Calculated properties

Within DFT (r2SCAN), the (20-23) surface of Zr2MoC3 (zirconium molybdenum carbide) [P63/mmc] (remark: perhaps lowered by a distortion) is found to have an E_surf of 2.68 J/m².

a (10-11)-oriented β-silver monoiodide surface was studied in DFT (r2SCAN), where its E_surf equals 0.13 J/m².

a (310)-oriented perovskite strontium metagermanate surface was studied in DFT (r2SCAN), where its E_surf equals 1.24 J/m².

Within r2SCAN+rVV10, the (01-13) surface of Ba2O (barium oxide) [P-3m1] is found to have an E_surf of 0.54 J/m².

Within DFT (r2SCAN), a (310)-oriented intermetallic La4Mg6IrSn6 surface [Im-3m] is found to have an E_surf of 0.99 J/m².

a (110)-oriented A15 Mo3Ir surface was studied in DFT (r2SCAN), where its E_surf equals 3.05 J/m².

The (10-10) surface of In7AlAs8 (indium aluminum arsenide) [P3m1] was studied in r2SCAN+rVV10, where its E_surf equals 0.63 J/m².

Within DFT (r2SCAN), the (110) surface of ScNbN [P4/nmm] is found to have an E_surf of 1.55 J/m².

Within r2SCAN+U, the (010) surface of TaMoO5 (tantalum molybdenum oxide) [C2/c] is found to have an E_surf of 0.72 J/m².

The (0001) surface of Co2Ga2SnGe (cobalt gallium tin germanide) [R3m] (spin-restricted) was studied in DFT-PBEsol, where its E_surf equals 0.90 J/m².

a (31-1)-oriented Ac2MgGeO6 surface [C2/m] was studied in DFT (r2SCAN), where its E_surf equals 1.35 J/m².

a (001)-oriented SrLaPSe surface [P4/mmm] was studied in DFT (r2SCAN), where its E_surf equals 0.51 J/m².

Within DFT (r2SCAN), the (11-20) surface of Ag4ScSn3Te8 (silver scandium tin telluride) [R-3m] is found to have an E_surf of 0.32 J/m².

The (0001) surface of Zr2Ag2Al [P-3m1] was studied in DFT (r2SCAN), where its E_surf equals 0.77 J/m².

The (110) surface of PdAlTe2 (palladium aluminum telluride) [I-42d] was studied in r2SCAN+rVV10, where its E_surf equals 0.23 J/m².

Within DFT (r2SCAN), the (112) surface of Ti2Ru4SnSi (titanium ruthenium tin silicide) [P4/mmm] is found to have an E_surf of 2.35 J/m².